crystal; space group; case; theory; remark; result
ordered Hf₀.₅Zr₀.₅O₂; No. 7; pair made of Si substituting for Hf and Si substituting for Hf, polar orthorhombic phase, Hf and Zr in alternate (001) planes, charge +1, spin 1/2, about C1 symmetry, nucleus: Zr with 7 O at 2.05 to 2.66 Å, 2.66 Å from the atom with the most spin; DD-PBE0 on HSE06 geometries; "a lower, rearranged state exists; the isotropic part is numerically unsure by about 3 MHz; the isotropic part lacks core polarization"; isotropic ⁹¹Zr hyperfine coupling a 2.65 MHz
alpha-gallium mononitride; -; pair made of B substituting for Ga and Mn substituting for Ga, charge -1, spin 5/2, about C1 symmetry, nucleus: B with 4 N at 1.58 to 1.70 Å, part of the defect, 3.13 Å from the atom with the most spin; HSE06; in a test radical the isotropic part was over 25% off the all-electron value; "isotropic ¹¹B hyperfine coupling a 1.87 MHz; axial ¹¹B hyperfine coupling b (A∥ = a + 2b) 0.81 MHz"